Computed values

rock salt GaN with Ca on 25% of the cation sites and Hf on 25% of the cation sites, stress-free, one quasi-random Ga24Ca12Hf12N48 cell by HSE06 on r2SCAN+rVV10 geometries (remark: not checked against measurements) => ΔE_VBM with respect to the wurtzite phase (aligned at anion sites) -0.22 eV, CBM relative to wurtzite CBM (aligned at the anions) 0.19 eV
ZB GaN containing 8.33% zinc and 8.33% zirconium (cation basis), zero stress, one Ga40Zn4Zr4N48 special quasirandom structure (SQS) by HSE06 on r2SCAN+rVV10 geometries (remark: not checked against measurements) => ΔE_VBM with respect to the wurtzite phase (aligned at anion sites) 0.15 eV, CBM relative to wurtzite CBM (aligned at the anions) -0.16 eV
rock-salt Ga0.75Sc0.25N doped with 16.7 at.% In (cation basis), zero stress, one Ga28Sc12In8N48 special quasirandom structure (SQS) by HSE06 on r2SCAN+rVV10 geometries (remark: not checked against measurements) => ΔE_VBM with respect to the wurtzite phase (aligned at anion sites) 0.52 eV, CBM relative to wurtzite CBM (aligned at the anions) -0.12 eV
Al0.83Sc0.17N in the flat-layer P6_3/mmc-type hexagonal structure (planarity imposed), 4.17% of cation sites occupied by Y, zero stress, one Al38Sc8Y2N48 special quasirandom structure (SQS) by HSE06 on r2SCAN+rVV10 geometries (remark: not checked against measurements) => ΔE_VBM with respect to the wurtzite phase (aligned at anion sites) 1.33 eV, CBM relative to wurtzite CBM (aligned at the anions) -0.27 eV
Al0.83Sc0.17N in the flat-layer P6_3/mmc-type hexagonal structure (planarity imposed), 16.7% of cation sites occupied by Ga, zero stress, one Al32Sc8Ga8N48 special quasirandom structure (SQS) by HSE06 on r2SCAN+rVV10 geometries (remark: not checked against measurements) => ΔE_VBM with respect to the wurtzite phase (aligned at anion sites) 1.22 eV, CBM relative to wurtzite CBM (aligned at the anions) -0.14 eV
zinc blende AlN with Zn on 12.5% of the cation sites and Si on 12.5% of the cation sites, stress-free, one quasi-random Al36Zn6Si6N48 cell by HSE06 on r2SCAN+rVV10 geometries (remark: not checked against measurements) => ΔE_VBM with respect to the wurtzite phase (aligned at anion sites) -0.20 eV, CBM relative to wurtzite CBM (aligned at the anions) -0.75 eV
gadolinium-doped zinc blende GaN, 8.33 at.% on the cation sublattice, zero stress, one Ga44Gd4N48 special quasirandom structure (SQS) by HSE06 on r2SCAN+rVV10 geometries (remark: not checked against measurements; 4f levels left out) => ΔE_VBM with respect to the wurtzite phase (aligned at anion sites) -0.01 eV, CBM relative to wurtzite CBM (aligned at the anions) -0.14 eV
AlN:Mg,Ta (4.17 and 2.08 cat%, respectively), layered hexagonal structure with the layers fixed flat, zero stress, one Al45Mg2TaN48 special quasirandom structure (SQS) by HSE06 on r2SCAN+rVV10 geometries (remark: not checked against measurements) => ΔE_VBM with respect to the wurtzite phase (aligned at anion sites) 1.01 eV, CBM relative to wurtzite CBM (aligned at the anions) -0.01 eV
layered hexagonal (held flat) Al0.75Sc0.25N with Zr on 12.5% of the cation sites and compensating vacancies on 4.17% of the cation sites, stress-free, one quasi-random Al28Sc12Zr6N48 cell by HSE06 on r2SCAN+rVV10 geometries (remark: not checked against measurements) => ΔE_VBM with respect to the wurtzite phase (aligned at anion sites) 0.59 eV, CBM relative to wurtzite CBM (aligned at the anions) -0.26 eV
ZB GaN containing 25% magnesium and 25% silicon (cation basis), zero stress, one Ga24Mg12Si12N48 special quasirandom structure (SQS) by HSE06 on r2SCAN+rVV10 geometries (remark: not checked against measurements) => ΔE_VBM with respect to the wurtzite phase (aligned at anion sites) 0.02 eV, CBM relative to wurtzite CBM (aligned at the anions) -0.10 eV
rock-salt GaN doped with 29.2 at.% Sc (cation basis), zero stress, one Ga34Sc14N48 special quasirandom structure (SQS) by HSE06 on r2SCAN+rVV10 geometries (remark: not checked against measurements) => ΔE_VBM with respect to the wurtzite phase (aligned at anion sites) 0.61 eV, CBM relative to wurtzite CBM (aligned at the anions) 0.04 eV
layered hexagonal (held flat) Al0.75Sc0.25N with Y on 16.7% of the cation sites, stress-free, one quasi-random Al28Sc12Y8N48 cell by HSE06 on r2SCAN+rVV10 geometries (remark: not checked against measurements) => ΔE_VBM with respect to the wurtzite phase (aligned at anion sites) 1.12 eV, CBM relative to wurtzite CBM (aligned at the anions) -0.54 eV
AlN:Ca,Ti (16.7 and 16.7 cat%, respectively), layered hexagonal structure with the layers fixed flat, zero stress, one Al32Ca8Ti8N48 special quasirandom structure (SQS) by HSE06 on r2SCAN+rVV10 geometries (remark: not checked against measurements) => ΔE_VBM with respect to the wurtzite phase (aligned at anion sites) 0.45 eV, CBM relative to wurtzite CBM (aligned at the anions) -0.52 eV
ZB AlN:Zn (Zn on 18.8% of cation sites, compensating V_N on 6.25% of N sites), zero stress, one Al39Zn9N45 special quasirandom structure (SQS) by HSE06 on r2SCAN+rVV10 geometries (remark: not checked against measurements) => ΔE_VBM with respect to the wurtzite phase (aligned at anion sites) -0.08 eV, CBM relative to wurtzite CBM (aligned at the anions) 0.02 eV
zinc blende AlN with In on 25% of the cation sites, stress-free, one quasi-random Al36In12N48 cell by HSE06 on r2SCAN+rVV10 geometries (remark: not checked against measurements) => ΔE_VBM with respect to the wurtzite phase (aligned at anion sites) -0.08 eV, CBM relative to wurtzite CBM (aligned at the anions) -0.20 eV
rock salt AlN with Ca on 25% of the cation sites and Ta on 12.5% of the cation sites, stress-free, one quasi-random Al30Ca12Ta6N48 cell by HSE06 on r2SCAN+rVV10 geometries (remark: not checked against measurements) => ΔE_VBM with respect to the wurtzite phase (aligned at anion sites) 0.12 eV, CBM relative to wurtzite CBM (aligned at the anions) -0.07 eV
AlN:Zn,Ti (12.5 and 12.5 cat%, respectively), layered hexagonal structure with the layers fixed flat, zero stress, one Al36Zn6Ti6N48 special quasirandom structure (SQS) by HSE06 on r2SCAN+rVV10 geometries (remark: not checked against measurements) => ΔE_VBM with respect to the wurtzite phase (aligned at anion sites) 0.96 eV, CBM relative to wurtzite CBM (aligned at the anions) 0.24 eV
GaN in the flat-layer P6_3/mmc-type hexagonal structure (planarity imposed), 50% of cation sites occupied by Sc, zero stress, one Ga24Sc24N48 special quasirandom structure (SQS) by HSE06 on r2SCAN+rVV10 geometries (remark: not checked against measurements) => ΔE_VBM with respect to the wurtzite phase (aligned at anion sites) 0.88 eV, CBM relative to wurtzite CBM (aligned at the anions) -0.43 eV
AlN:Ca,Ge (8.33 and 8.33 cat%, respectively), layered hexagonal structure with the layers fixed flat, zero stress, one Al40Ca4Ge4N48 special quasirandom structure (SQS) by HSE06 on r2SCAN+rVV10 geometries (remark: not checked against measurements) => ΔE_VBM with respect to the wurtzite phase (aligned at anion sites) 0.49 eV, CBM relative to wurtzite CBM (aligned at the anions) 0.16 eV
Al0.67Sc0.33N in the NaCl (B1) structure with 6.25% silicon on the metal sites and compensating metal vacancies on 2.08% of them, zero stress, one Al28Sc16Si3N48 special quasirandom structure (SQS) by HSE06 on r2SCAN+rVV10 geometries (remark: not checked against measurements) => ΔE_VBM with respect to the wurtzite phase (aligned at anion sites) 0.24 eV, CBM relative to wurtzite CBM (aligned at the anions) -0.92 eV
GaN:Be (rock salt, 6.25 cation% Be, 2.08% of N sites vacant for charge compensation), zero stress, one Ga45Be3N47 special quasirandom structure (SQS) by HSE06 on r2SCAN+rVV10 geometries (remark: not checked against measurements) => ΔE_VBM with respect to the wurtzite phase (aligned at anion sites) 0.13 eV, CBM relative to wurtzite CBM (aligned at the anions) 0.10 eV
Al0.75Sc0.25N in the NaCl (B1) structure with 12.5% hafnium on the metal sites and compensating metal vacancies on 4.17% of them, zero stress, one Al28Sc12Hf6N48 special quasirandom structure (SQS) by HSE06 on r2SCAN+rVV10 geometries (remark: not checked against measurements) => ΔE_VBM with respect to the wurtzite phase (aligned at anion sites) 0.41 eV, CBM relative to wurtzite CBM (aligned at the anions) -1.64 eV
magnesium-doped zinc blende ZnO, 8.33 at.% on the cation sublattice, zero stress, one Zn44Mg4O48 special quasirandom structure (SQS) by HSE06 on r2SCAN+rVV10 geometries (remark: not checked against measurements) => ΔE_VBM with respect to the wurtzite phase (aligned at anion sites) 0.02 eV, CBM relative to wurtzite CBM (aligned at the anions) -0.11 eV